{"compound": "amorphous In-Ga-Zn-O (In:Ga:Zn = 1:2:1)", "system": "Ga atom (neighbours O at 1.75, 1.79 and 1.83 Å; nearest metal Zn at 2.59 Å; 2.38 Å from the defect) at an O vacancy (charge +2; the missing O was bonded to 2 In and 1 Ga; nearest metals Ga at 2.4 Å, In at 2.4 Å, In at 2.4 Å, Zn at 3.0 Å and In at 3.6 Å)", "method": "r2SCAN", "remark": "not checked against measurements; a learned potential made the glass; without the cell's charged background, about 0.2 eV higher per unit of positive charge; with the core hole its sign may differ", "initial-state Ga 1s core-level shift (CLS) from the mean Ga binding energy in the defect-free film [eV]": 1.18, "defect-induced initial-state shift in the Ga 1s binding energy of the same atom [eV]": 1.28}
{"compound": "amorphous Ga-Zn oxide (Ga:Zn = 1:1)", "system": "Ga atom (with a share of the trapped electrons; neighbours O at 1.87, 1.92 and 1.94 Å; nearest metal Ga at 2.46 Å; 4.96 Å from the defect) at interstitial H (charge -1; as a hydroxyl; nearest metals Zn at 2.4 Å, Zn at 2.5 Å, Ga at 2.6 Å, Ga at 2.8 Å and Zn at 3.0 Å)", "method": "r2SCAN", "remark": "not checked against measurements; a learned potential made the glass; metals trap two of the electrons; includes a lasting rearrangement of the glass; without the cell's charged background, about 0.2 eV higher per unit of positive charge; with the core hole its sign may differ", "initial-state Ga 1s core-level shift (CLS) from the mean Ga binding energy in the defect-free film [eV]": -0.04, "defect-induced initial-state shift in the Ga 1s binding energy of the same atom [eV]": -0.03}
{"compound": "a-InGaO (In:Ga = 2:1)", "system": "Ga atom (bonded to 4 O; 3.48 Å from the defect) at interstitial H (charge -1; as H on metal; nearest metals Ga at 1.6 Å, In at 2.5 Å, In at 2.8 Å, In at 3.0 Å and Ga at 3.2 Å)", "method": "r2SCAN", "remark": "not checked against measurements; a learned potential made the glass; usually not the lowest form at this charge; without the cell's charged background, about 0.2 eV higher per unit of positive charge; with the core hole its sign may differ", "initial-state Ga 1s core-level shift (CLS) from the mean Ga binding energy in the defect-free film [eV]": 0.17, "defect-induced initial-state shift in the Ga 1s binding energy of the same atom [eV]": -0.22}
{"compound": "amorphous In-Ga-Zn-O (In:Ga:Zn = 3:2:1)", "system": "Ga atom (bonded to 4 O; 3.29 Å from the defect) at interstitial H (charge -1; as a hydroxyl; nearest metals Ga at 2.4 Å, Ga at 2.5 Å, In at 2.6 Å, In at 2.9 Å and Ga at 3.3 Å)", "method": "r2SCAN", "remark": "not checked against measurements; a learned potential made the glass; metals trap two of the electrons, and in HSE06 such forms are almost never as stable as charge +1; without the cell's charged background, about 0.2 eV higher per unit of positive charge; with the core hole its sign may differ", "initial-state Ga 1s core-level shift (CLS) from the mean Ga binding energy in the defect-free film [eV]": 0.23, "defect-induced initial-state shift in the Ga 1s binding energy of the same atom [eV]": 0.11}
{"compound": "amorphous In-Ga oxide (In:Ga = 1:1)", "system": "Ga atom (bonded to 4 O; 3.43 Å from the defect) at an O vacancy (charge 0; the missing O was bonded to 3 Ga; nearest metals Ga at 1.5 Å, Ga at 1.6 Å, Ga at 2.4 Å, In at 3.4 Å and Ga at 3.4 Å)", "method": "r2SCAN", "remark": "not checked against measurements; a learned potential made the glass; with the core hole its sign may differ", "initial-state Ga 1s core-level shift (CLS) from the mean Ga binding energy in the defect-free film [eV]": 0.36, "defect-induced initial-state shift in the Ga 1s binding energy of the same atom [eV]": -0.11}
{"compound": "amorphous In-Ga-Zn-O (In:Ga:Zn = 1:3:6)", "system": "Ga atom (bonded to 4 O; 3.39 Å from the defect) at an O vacancy holding two H (charge +2; as one H on metal and a hydroxyl; the missing O was bonded to 1 Ga and 3 Zn; nearest metals Ga at 1.6 Å, Zn at 2.1 Å, Zn at 2.1 Å, Zn at 2.6 Å and In at 3.4 Å)", "method": "r2SCAN", "remark": "not checked against measurements; a learned potential made the glass; without the cell's charged background, about 0.2 eV higher per unit of positive charge; with the core hole its sign may differ", "initial-state Ga 1s core-level shift (CLS) from the mean Ga binding energy in the defect-free film [eV]": 0.09, "defect-induced initial-state shift in the Ga 1s binding energy of the same atom [eV]": 0.02}
{"compound": "InGaZnO4 (amorphous)", "system": "Ga atom (bonded to 5 O; to 4 O without the defect; 3.53 Å from the defect) at interstitial H (charge +1; as a hydroxyl; nearest metals Ga at 2.3 Å, In at 2.5 Å, Zn at 2.5 Å, In at 2.8 Å and In at 3.4 Å)", "method": "r2SCAN", "remark": "not checked against measurements; a learned potential made the glass; includes a lasting rearrangement of the glass; without the cell's charged background, about 0.2 eV higher per unit of positive charge; with the core hole its sign may differ", "initial-state Ga 1s core-level shift (CLS) from the mean Ga binding energy in the defect-free film [eV]": 0.13, "defect-induced initial-state shift in the Ga 1s binding energy of the same atom [eV]": -0.25}
{"compound": "amorphous In-Ga-Zn-O (In:Ga:Zn = 1:4:1)", "system": "Ga atom (bonded to 4 O; 2.64 Å from the defect) at an O vacancy (charge +2; the missing O was bonded to 1 In and 2 Ga; nearest metals Ga at 2.1 Å, In at 2.1 Å, Ga at 2.6 Å, Ga at 3.0 Å and In at 3.5 Å)", "method": "r2SCAN", "remark": "not checked against measurements; a learned potential made the glass; without the cell's charged background, about 0.2 eV higher per unit of positive charge; with the core hole its sign may differ", "initial-state Ga 1s core-level shift (CLS) from the mean Ga binding energy in the defect-free film [eV]": 0.51, "defect-induced initial-state shift in the Ga 1s binding energy of the same atom [eV]": 0.42}
{"compound": "amorphous In-Ga-Zn-O (In:Ga:Zn = 1:1:2)", "system": "Ga atom (bonded to 4 O; 3.59 Å from the defect) at interstitial H (charge -1; as H on metal; nearest metals Ga at 1.6 Å, In at 2.2 Å, Zn at 2.6 Å, Zn at 2.7 Å and Ga at 3.6 Å)", "method": "r2SCAN", "remark": "not checked against measurements; a learned potential made the glass; usually not the lowest form at this charge; includes a lasting rearrangement of the glass; without the cell's charged background, about 0.2 eV higher per unit of positive charge; with the core hole its sign may differ", "initial-state Ga 1s core-level shift (CLS) from the mean Ga binding energy in the defect-free film [eV]": -0.31, "defect-induced initial-state shift in the Ga 1s binding energy of the same atom [eV]": -0.33}
{"compound": "amorphous In-Ga-Zn-O (In:Ga:Zn = 1:3:2)", "system": "Ga atom (bonded to 4 O; 3.32 Å from the defect) at interstitial H (charge -1; as H on metal; nearest metals Ga at 1.8 Å, In at 1.9 Å, Ga at 3.1 Å, Ga at 3.3 Å and Ga at 3.3 Å)", "method": "r2SCAN", "remark": "not checked against measurements; a learned potential made the glass; usually not the lowest form at this charge; includes a lasting rearrangement of the glass; without the cell's charged background, about 0.2 eV higher per unit of positive charge; with the core hole its sign may differ", "initial-state Ga 1s core-level shift (CLS) from the mean Ga binding energy in the defect-free film [eV]": 0.48, "defect-induced initial-state shift in the Ga 1s binding energy of the same atom [eV]": -0.07}
{"compound": "a-InGaO (In:Ga = 1:5)", "system": "Ga atom (bonded to 4 O; 2.61 Å from the defect) at an O vacancy (charge 0; the missing O was bonded to 1 In and 2 Ga; nearest metals Ga at 1.4 Å, In at 1.7 Å, Ga at 2.6 Å, Ga at 3.5 Å and Ga at 3.5 Å)", "method": "r2SCAN", "remark": "not checked against measurements; a learned potential made the glass; includes a lasting rearrangement of the glass; with the core hole its sign may differ", "initial-state Ga 1s core-level shift (CLS) from the mean Ga binding energy in the defect-free film [eV]": 0.11, "defect-induced initial-state shift in the Ga 1s binding energy of the same atom [eV]": 0.44}
{"compound": "amorphous In-Ga-Zn oxide (In:Ga:Zn = 2:3:1)", "system": "Ga atom (bonded to 5 O; 3.75 Å from the defect) at an O vacancy holding two H (charge 0; as two H on metals; the missing O was bonded to 1 In and 2 Ga; nearest metals Ga at 1.8 Å, In at 2.2 Å, Ga at 2.4 Å, Ga at 3.4 Å and Ga at 3.8 Å)", "method": "r2SCAN", "remark": "not checked against measurements; a learned potential made the glass; with the core hole its sign may differ", "initial-state Ga 1s core-level shift (CLS) from the mean Ga binding energy in the defect-free film [eV]": -0.49, "defect-induced initial-state shift in the Ga 1s binding energy of the same atom [eV]": -0.03}
{"compound": "Ga2O3 (amorphous)", "system": "Ga atom (bonded to 5 O; 2.64 Å from the defect) (the higher in shift of 2 such) at an O vacancy holding two H (charge +2; as one H on metal and a hydroxyl; the missing O was bonded to 3 Ga; nearest metals Ga at 1.7 Å, Ga at 2.1 Å, Ga at 2.9 Å, Ga at 3.3 Å and Ga at 3.4 Å)", "method": "r2SCAN", "remark": "not checked against measurements; a learned potential made the glass; without the cell's charged background, about 0.2 eV higher per unit of positive charge; with the core hole its sign may differ", "initial-state Ga 1s core-level shift (CLS) from the mean Ga binding energy in the defect-free film [eV]": 0.70, "defect-induced initial-state shift in the Ga 1s binding energy of the same atom [eV]": 0.27}
{"compound": "amorphous In-Ga-Zn-O (In:Ga:Zn = 3:1:2)", "system": "Ga atom (bonded to 4 O; 3.03 Å from the defect) at an O vacancy holding two H (charge 0; as two H on metals; the missing O was bonded to 4 In; nearest metals In at 2.1 Å, In at 2.2 Å, In at 2.5 Å, In at 2.5 Å and Ga at 3.6 Å)", "method": "r2SCAN", "remark": "not checked against measurements; a learned potential made the glass; with the core hole its sign may differ", "initial-state Ga 1s core-level shift (CLS) from the mean Ga binding energy in the defect-free film [eV]": -0.04, "defect-induced initial-state shift in the Ga 1s binding energy of the same atom [eV]": -0.06}
{"compound": "a-GaZnO (Ga:Zn = 2:1)", "system": "Ga atom (neighbours O at 1.90, 1.95, 1.95 and 2.01 Å; H at 1.59 Å; nearest metal Ga at 2.92 Å; 1.59 Å from the defect) at interstitial H (charge -1; as H on metal; nearest metals Ga at 1.6 Å, Zn at 2.5 Å, Zn at 3.0 Å, Zn at 3.1 Å and Zn at 3.2 Å)", "method": "r2SCAN", "remark": "not checked against measurements; a learned potential made the glass; usually not the lowest form at this charge; without the cell's charged background, about 0.2 eV higher per unit of positive charge; with the core hole its sign may differ", "initial-state Ga 1s core-level shift (CLS) from the mean Ga binding energy in the defect-free film [eV]": -0.65, "defect-induced initial-state shift in the Ga 1s binding energy of the same atom [eV]": -0.61}
{"compound": "a-InGaO (In:Ga = 3:1)", "system": "Ga atom (bonded to 5 O; 2.67 Å from the defect) at interstitial H (charge -1; as a hydroxyl; nearest metals In at 2.5 Å, Ga at 2.7 Å, In at 2.8 Å, In at 2.8 Å and In at 3.1 Å)", "method": "r2SCAN", "remark": "not checked against measurements; a learned potential made the glass; metals trap two of the electrons, and in HSE06 such forms are almost never as stable as charge +1; without the cell's charged background, about 0.2 eV higher per unit of positive charge; with the core hole its sign may differ", "initial-state Ga 1s core-level shift (CLS) from the mean Ga binding energy in the defect-free film [eV]": -0.04, "defect-induced initial-state shift in the Ga 1s binding energy of the same atom [eV]": -0.02}
{"compound": "amorphous Ga-Zn oxide (Ga:Zn = 1:2)", "system": "Ga atom (bonded to 5 O; 2.94 Å from the defect) at interstitial H (charge -1; as a hydroxyl; nearest metals Zn at 2.4 Å, Zn at 2.4 Å, Zn at 2.4 Å, Zn at 2.7 Å and Ga at 2.9 Å)", "method": "r2SCAN", "remark": "not checked against measurements; a learned potential made the glass; it may ionize in a larger cell; metals trap two of the electrons, and in HSE06 such forms are almost never as stable as charge +1; includes a lasting rearrangement of the glass; without the cell's charged background, about 0.2 eV higher per unit of positive charge; with the core hole its sign may differ", "initial-state Ga 1s core-level shift (CLS) from the mean Ga binding energy in the defect-free film [eV]": -0.04, "defect-induced initial-state shift in the Ga 1s binding energy of the same atom [eV]": 0.13}
{"compound": "amorphous In-Ga oxide (In:Ga = 1:2)", "system": "Ga atom (bonded to 5 O; 3.96 Å from the defect) at an O vacancy (charge 0; the missing O was bonded to 3 In and 1 Ga; nearest metals In at 1.7 Å, Ga at 2.1 Å, In at 2.3 Å, In at 2.4 Å and Ga at 3.0 Å)", "method": "r2SCAN", "remark": "not checked against measurements; a learned potential made the glass; with the core hole its sign may differ", "initial-state Ga 1s core-level shift (CLS) from the mean Ga binding energy in the defect-free film [eV]": -0.24, "defect-induced initial-state shift in the Ga 1s binding energy of the same atom [eV]": -0.08}
{"compound": "a-GaZnO (Ga:Zn = 5:1)", "system": "Ga atom (bonded to 4 O; 3.54 Å from the defect) at an O vacancy with one H 2.1 Å away (charge -1; as H on metal; the missing O was bonded to 3 Ga; the metals nearest to the vacant site are Ga at 1.5 Å, Ga at 1.7 Å, Ga at 2.5 Å, Ga at 3.5 Å and Zn at 3.5 Å)", "method": "r2SCAN", "remark": "not checked against measurements; a learned potential made the glass; metals trap two of the electrons; without the cell's charged background, about 0.2 eV higher per unit of positive charge; with the core hole its sign may differ", "initial-state Ga 1s core-level shift (CLS) from the mean Ga binding energy in the defect-free film [eV]": -0.69, "defect-induced initial-state shift in the Ga 1s binding energy of the same atom [eV]": -0.09}
{"compound": "amorphous Ga-Zn oxide (Ga:Zn = 1:5)", "system": "Ga atom (bonded to 4 O; 3.56 Å from the defect) at interstitial H (charge -1; as H on metal; nearest metals Zn at 1.6 Å, Zn at 1.7 Å, Ga at 3.3 Å, Zn at 3.4 Å and Zn at 3.5 Å)", "method": "r2SCAN", "remark": "not checked against measurements; a learned potential made the glass; usually not the lowest form at this charge; includes a lasting rearrangement of the glass; without the cell's charged background, about 0.2 eV higher per unit of positive charge; with the core hole its sign may differ", "initial-state Ga 1s core-level shift (CLS) from the mean Ga binding energy in the defect-free film [eV]": 0.45, "defect-induced initial-state shift in the Ga 1s binding energy of the same atom [eV]": 0.14}
{"compound": "amorphous In-Ga-Zn oxide (In:Ga:Zn = 2:1:1)", "system": "Ga atom (bonded to 5 O; to 4 O without the defect; 3.97 Å from the defect) at interstitial H (charge -1; as a hydroxyl; nearest metals In at 2.4 Å, Ga at 2.5 Å, In at 2.8 Å, In at 2.8 Å and In at 3.2 Å)", "method": "r2SCAN", "remark": "not checked against measurements; a learned potential made the glass; it may ionize in a larger cell; metals trap two of the electrons, and in HSE06 such forms are almost never as stable as charge +1; includes a lasting rearrangement of the glass; without the cell's charged background, about 0.2 eV higher per unit of positive charge; with the core hole its sign may differ", "initial-state Ga 1s core-level shift (CLS) from the mean Ga binding energy in the defect-free film [eV]": 0.02, "defect-induced initial-state shift in the Ga 1s binding energy of the same atom [eV]": -0.10}